Q: What does r2SCAN meta-GGA give for Ti2PdCu [P4/mmm, #123]?
A: The absorption cross section per unit volume of a small sphere in water from 400 to 700 nm is 19 μm²/μm³ and the absorption cross section per unit volume of a small sphere in water from 700 to 1350 nm is 5.6 μm²/μm³.

Q: What does r2SCAN meta-GGA give for Ru3Ir5 [Pmm2, #25]?
A: The absorption cross section per unit volume of a small sphere in water from 400 to 700 nm is 6.6 μm²/μm³ and the absorption cross section per unit volume of a small sphere in water from 700 to 1350 nm is 2.9 μm²/μm³.

Task: estimate the r2SCAN meta-GGA result for Ti2Pd9Te [P4/mmm, #123].
Answer: absorption cross section per unit volume of a small sphere in water from 400 to 700 nm 9.7 μm²/μm³ and absorption cross section per unit volume of a small sphere in water from 700 to 1350 nm 2.8 μm²/μm³

Task: estimate the r2SCAN meta-GGA result for Hf2Pd9Sb [P4/mmm, #123].
Answer: absorption cross section per unit volume of a small sphere in water from 400 to 700 nm 9.3 μm²/μm³ and absorption cross section per unit volume of a small sphere in water from 700 to 1350 nm 3.1 μm²/μm³

Task: estimate the r2SCAN meta-GGA result for W2Ir2PtB5 [Imm2, #44].
Answer: absorption cross section per unit volume of a small sphere in water from 400 to 700 nm 12 μm²/μm³ and absorption cross section per unit volume of a small sphere in water from 700 to 1350 nm 4.9 μm²/μm³

Q: What does r2SCAN meta-GGA give for Ag9ZnGa2 [P4/mmm, #123]?
A: The absorption cross section per unit volume of a small sphere in water from 400 to 700 nm is 29 μm²/μm³ and the absorption cross section per unit volume of a small sphere in water from 700 to 1350 nm is 1.3 μm²/μm³.

Task: estimate the r2SCAN meta-GGA result for PbS [Pm-3m, #221].
Answer: absorption cross section per unit volume of a small sphere in water from 400 to 700 nm 4.7 μm²/μm³ and absorption cross section per unit volume of a small sphere in water from 700 to 1350 nm 1.1 μm²/μm³

Task: estimate the r2SCAN meta-GGA result for V6GeAs [Pm-3, #200].
Answer: absorption cross section per unit volume of a small sphere in water from 400 to 700 nm 9.9 μm²/μm³ and absorption cross section per unit volume of a small sphere in water from 700 to 1350 nm 3.3 μm²/μm³

Task: estimate the r2SCAN meta-GGA result for LaRh5Ge2 [Immm, #71].
Answer: absorption cross section per unit volume of a small sphere in water from 400 to 700 nm 15 μm²/μm³ and absorption cross section per unit volume of a small sphere in water from 700 to 1350 nm 4.5 μm²/μm³

Q: What does r2SCAN meta-GGA give for Hf2VPt [P4/mmm, #123]?
A: The absorption cross section per unit volume of a small sphere in water from 400 to 700 nm is 14 μm²/μm³ and the absorption cross section per unit volume of a small sphere in water from 700 to 1350 nm is 5.7 μm²/μm³.

Task: estimate the r2SCAN+rVV10 result for NiTeSe [P3m1, #156].
Answer: absorption cross section per unit volume of a small sphere in water from 400 to 700 nm 20 μm²/μm³ and absorption cross section per unit volume of a small sphere in water from 700 to 1350 nm 4.0 μm²/μm³

Task: estimate the r2SCAN meta-GGA result for BaAu4 [I4/mmm, #139].
Answer: absorption cross section per unit volume of a small sphere in water from 400 to 700 nm 24 μm²/μm³ and absorption cross section per unit volume of a small sphere in water from 700 to 1350 nm 5.7 μm²/μm³

Q: What does r2SCAN meta-GGA give for Rh2AuGa2 [P4/mbm, #127]?
A: The absorption cross section per unit volume of a small sphere in water from 400 to 700 nm is 22 μm²/μm³ and the absorption cross section per unit volume of a small sphere in water from 700 to 1350 nm is 6.3 μm²/μm³.

Task: estimate the r2SCAN meta-GGA result for AcRhSbO [P4/nmm, #129].
Answer: absorption cross section per unit volume of a small sphere in water from 400 to 700 nm 15 μm²/μm³ and absorption cross section per unit volume of a small sphere in water from 700 to 1350 nm 8.2 μm²/μm³

Task: estimate the r2SCAN meta-GGA result for Zr2Ti [Cmcm].
Answer: absorption cross section per unit volume of a small sphere in water from 400 to 700 nm 12 μm²/μm³ and absorption cross section per unit volume of a small sphere in water from 700 to 1350 nm 3.8 μm²/μm³

Task: estimate the r2SCAN meta-GGA result for Hf2ZrGa [P4/mmm].
Answer: absorption cross section per unit volume of a small sphere in water from 400 to 700 nm 14 μm²/μm³ and absorption cross section per unit volume of a small sphere in water from 700 to 1350 nm 3.9 μm²/μm³

Q: What does r2SCAN meta-GGA give for PtAlO2 [R-3m, #166]?
A: The absorption cross section per unit volume of a small sphere in water from 400 to 700 nm is 22 μm²/μm³ and the absorption cross section per unit volume of a small sphere in water from 700 to 1350 nm is 6.1 μm²/μm³.

Task: estimate the r2SCAN meta-GGA result for YPd2Al [R-3m].
Answer: absorption cross section per unit volume of a small sphere in water from 400 to 700 nm 30 μm²/μm³ and absorption cross section per unit volume of a small sphere in water from 700 to 1350 nm 4.5 μm²/μm³

Q: What does r2SCAN meta-GGA give for Sr2CaPdPt6B2 [R-3m, #166]?
A: The absorption cross section per unit volume of a small sphere in water from 400 to 700 nm is 20 μm²/μm³ and the absorption cross section per unit volume of a small sphere in water from 700 to 1350 nm is 4.0 μm²/μm³.

Q: What does r2SCAN meta-GGA give for Ti6GaP2 [P-62m]?
A: The absorption cross section per unit volume of a small sphere in water from 400 to 700 nm is 15 μm²/μm³ and the absorption cross section per unit volume of a small sphere in water from 700 to 1350 nm is 3.6 μm²/μm³.

Q: What does r2SCAN+rVV10 give for La6As3PS2 [C2/m, #12]?
A: The absorption cross section per unit volume of a small sphere in water from 400 to 700 nm is 9.7 μm²/μm³ and the absorption cross section per unit volume of a small sphere in water from 700 to 1350 nm is 15 μm²/μm³.

Task: estimate the r2SCAN meta-GGA result for MgAg6Au5 [C2/m].
Answer: absorption cross section per unit volume of a small sphere in water from 400 to 700 nm 39 μm²/μm³ and absorption cross section per unit volume of a small sphere in water from 700 to 1350 nm 1.1 μm²/μm³

Task: estimate the r2SCAN meta-GGA result for In5Ge [Cmmm, #65].
Answer: absorption cross section per unit volume of a small sphere in water from 400 to 700 nm 4.7 μm²/μm³ and absorption cross section per unit volume of a small sphere in water from 700 to 1350 nm 1.2 μm²/μm³

Task: estimate the r2SCAN meta-GGA result for La2Pd3AuZn4 [P-4m2, #115].
Answer: absorption cross section per unit volume of a small sphere in water from 400 to 700 nm 25 μm²/μm³ and absorption cross section per unit volume of a small sphere in water from 700 to 1350 nm 5.0 μm²/μm³

Q: What does r2SCAN meta-GGA give for Sc5Rh4Si6 [Immm, #71]?
A: The absorption cross section per unit volume of a small sphere in water from 400 to 700 nm is 13 μm²/μm³ and the absorption cross section per unit volume of a small sphere in water from 700 to 1350 nm is 6.5 μm²/μm³.

Q: What does r2SCAN+rVV10 give for InBi4 [C2/m, #12]?
A: The absorption cross section per unit volume of a small sphere in water from 400 to 700 nm is 11 μm²/μm³ and the absorption cross section per unit volume of a small sphere in water from 700 to 1350 nm is 1.9 μm²/μm³.

Task: estimate the r2SCAN meta-GGA result for tetragonal antiperovskite Cr3AsN.
Answer: absorption cross section per unit volume of a small sphere in water from 400 to 700 nm 13 μm²/μm³ and absorption cross section per unit volume of a small sphere in water from 700 to 1350 nm 5.3 μm²/μm³

Q: What does r2SCAN meta-GGA give for CaPtSb [P-6m2, #187]?
A: The absorption cross section per unit volume of a small sphere in water from 400 to 700 nm is 19 μm²/μm³ and the absorption cross section per unit volume of a small sphere in water from 700 to 1350 nm is 13 μm²/μm³.

Q: What does r2SCAN meta-GGA give for ScPdSn [P-62m]?
A: The absorption cross section per unit volume of a small sphere in water from 400 to 700 nm is 13 μm²/μm³ and the absorption cross section per unit volume of a small sphere in water from 700 to 1350 nm is 3.8 μm²/μm³.

Q: What does r2SCAN meta-GGA give for BaAu7Ge2 [Cmmm]?
A: The absorption cross section per unit volume of a small sphere in water from 400 to 700 nm is 18 μm²/μm³ and the absorption cross section per unit volume of a small sphere in water from 700 to 1350 nm is 7.8 μm²/μm³.

Task: estimate the r2SCAN meta-GGA result for TbHg [Pm-3m].
Answer: absorption cross section per unit volume of a small sphere in water from 400 to 700 nm 16 μm²/μm³ and absorption cross section per unit volume of a small sphere in water from 700 to 1350 nm 7.0 μm²/μm³

Task: estimate the r2SCAN meta-GGA result for Ti4ZnC3 [P63/mmc].
Answer: absorption cross section per unit volume of a small sphere in water from 400 to 700 nm 13 μm²/μm³ and absorption cross section per unit volume of a small sphere in water from 700 to 1350 nm 7.1 μm²/μm³